Simulation summary

La1 Mg2 Si1 Sn1 (#107) was studied in DFT-r2SCAN, where its n(La 5d) per atom summed over filled states equals 2.3, its band center ε_5d − E_F of occupied La states equals -2.02 eV, its n(La 4f) per atom summed over filled states equals 0.2, its band center ε_4f − E_F of occupied La states equals -1.28 eV, its n(Sn 5s) per atom summed over filled states equals 1.5 and its band center ε_5s − E_F of occupied Sn states equals -7.68 eV. Co6 In1 Y12 (#204) was studied in DFT-r2SCAN, where its n(Y 4d) per atom summed over filled states equals 2.1, its band center ε_4d − E_F of occupied Y states equals -1.43 eV, its n(Co 3d) per atom summed over filled states equals 7.9, its band center ε_3d − E_F of occupied Co states equals -1.80 eV, its n(In 5s) per atom summed over filled states equals 1.2 and its band center ε_5s − E_F of occupied In states equals -5.46 eV. Within DFT-r2SCAN, Al1 Rh1 Ti2 (#216) is found to have a n(Ti 3d) per atom summed over filled states of 2.9, a band center ε_3d − E_F of occupied Ti states of -1.57 eV, a n(Rh 4d) per atom summed over filled states of 8.3, a band center ε_4d − E_F of occupied Rh states of -2.99 eV, a n(Al 3p) per atom summed over filled states of 2.6 and a band center ε_3p − E_F of occupied Al states of -2.70 eV. Ag2 Ga3 Y2 (#63) was studied in DFT-r2SCAN, where its n(Y 4d) per atom summed over filled states equals 2.0, its band center ε_4d − E_F of occupied Y states equals -2.04 eV, its n(Ag 4d) per atom summed over filled states equals 9.7, its band center ε_4d − E_F of occupied Ag states equals -5.24 eV, its n(Ga 4s) per atom summed over filled states equals 1.1 and its band center ε_4s − E_F of occupied Ga states equals -6.66 eV. Within DFT-r2SCAN, Au1 Mg1 Zn2 (#59) is found to have a n(Au 5d) per atom summed over filled states of 9.8, a band center ε_5d − E_F of occupied Au states of -5.44 eV, a n(Zn 3d) per atom summed over filled states of 10 and a band center ε_3d − E_F of occupied Zn states of -7.93 eV. Bi3 Zn3 Zr10 (#189) was studied in DFT-r2SCAN, where its n(Bi 6p) per atom summed over filled states equals 3.6 and its band center ε_6p − E_F of occupied Bi states equals -3.59 eV. Within r2SCAN+U, Bi1 O6 Pb1 Pu1 (#163) is found to have a n(Bi 6p) per atom summed over filled states of 1.2, a VBM-referenced center of mass of the occupied Bi 6p partial DOS of -3.66 eV, a n(Pu 6d) per atom summed over filled states of 1.6, a VBM-referenced center of mass of the occupied Pu 6d partial DOS of -3.62 eV, a n(Pu 5f) per atom summed over filled states of 4.7 and a VBM-referenced center of mass of the occupied Pu 5f partial DOS of -1.97 eV. Hf12In3Al (P4/mmm) was studied in DFT-r2SCAN, where its n(Hf 5d) per atom summed over filled states equals 3.1, its band center ε_5d − E_F of occupied Hf states equals -1.65 eV, its n(In 5s) per atom summed over filled states equals 1.0, its band center ε_5s − E_F of occupied In states equals -6.60 eV, its n(In 5p) per atom summed over filled states equals 2.5 and its band center ε_5p − E_F of occupied In states equals -2.78 eV. Within DFT-r2SCAN, F7 K2 Rb1 Zn2 (#139) is found to have a n(Rb 4p) per atom summed over filled states of 6.0, a VBM-referenced center of mass of the occupied Rb 4p partial DOS of -7.73 eV, a n(K 3p) per atom summed over filled states of 6.0, a VBM-referenced center of mass of the occupied K 3p partial DOS of -10.76 eV, a n(Zn 3d) per atom summed over filled states of 10 and a VBM-referenced center of mass of the occupied Zn 3d partial DOS of -3.23 eV. Within r2SCAN+rVV10, C10H6Ag2N10O6 (#15) is found to have a n(N 2p) per atom summed over filled states of 2.8, a VBM-referenced center of mass of the occupied N 2p partial DOS of -5.87 eV, a n(H 1s) per atom summed over filled states of 0.6 and a VBM-referenced center of mass of the occupied H 1s partial DOS of -6.96 eV. Cu2 Ga2 Ni5 (#12) was studied in DFT-r2SCAN, where its n(Ni 3d) per atom summed over filled states equals 8.9, its band center ε_3d − E_F of occupied Ni states equals -1.77 eV, its n(Cu 3d) per atom summed over filled states equals 9.7, its band center ε_3d − E_F of occupied Cu states equals -3.27 eV, its n(Ga 4s) per atom summed over filled states equals 1.3 and its band center ε_4s − E_F of occupied Ga states equals -7.56 eV. Cu1 Pt1 Sc1 Y1 (#38) was studied in DFT-r2SCAN, where its n(Y 4d) per atom summed over filled states equals 2.2, its band center ε_4d − E_F of occupied Y states equals -2.39 eV, its n(Sc 3d) per atom summed over filled states equals 1.7, its band center ε_3d − E_F of occupied Sc states equals -2.07 eV, its n(Pt 5d) per atom summed over filled states equals 9.0 and its band center ε_5d − E_F of occupied Pt states equals -3.68 eV. Within DFT-r2SCAN, B2 S4 Sn1 (#66) is found to have a n(Sn 5s) per atom summed over filled states of 1.9, a VBM-referenced center of mass of the occupied Sn 5s partial DOS of -5.48 eV, a n(Sn 5p) per atom summed over filled states of 1.5, a n(B 2p) per atom summed over filled states of 2.3, a n(S 3p) per atom summed over filled states of 4.4 and a VBM-referenced center of mass of the occupied S 3p partial DOS of -3.49 eV. Within DFT-r2SCAN, Cs5 Pb8 Tl1 (#166) is found to have a n(Cs 5p) per atom summed over filled states of 6.0, a VBM-referenced center of mass of the occupied Cs 5p partial DOS of -10.03 eV, a n(Tl 6s) per atom summed over filled states of 1.4, a VBM-referenced center of mass of the occupied Tl 6s partial DOS of -6.05 eV, a n(Tl 6p) per atom summed over filled states of 1.8 and a VBM-referenced center of mass of the occupied Tl 6p partial DOS of -3.01 eV. Al3 Cu2 Pd1 Y3 (#189) was studied in DFT-r2SCAN, where its n(Y 4d) per atom summed over filled states equals 2.1, its band center ε_4d − E_F of occupied Y states equals -2.02 eV, its n(Pd 4d) per atom summed over filled states equals 9.3, its band center ε_4d − E_F of occupied Pd states equals -3.76 eV, its n(Cu 3d) per atom summed over filled states equals 9.7 and its band center ε_3d − E_F of occupied Cu states equals -3.30 eV. Within r2SCAN+rVV10, C14H22N8O12 (#2) is found to have a n(C 2p) per atom summed over filled states of 2.8, a VBM-referenced center of mass of the occupied C 2p partial DOS of -5.54 eV, a n(H 1s) per atom summed over filled states of 0.6, a VBM-referenced center of mass of the occupied H 1s partial DOS of -6.40 eV, a n(O 2p) per atom summed over filled states of 4.5 and a VBM-referenced center of mass of the occupied O 2p partial DOS of -3.19 eV.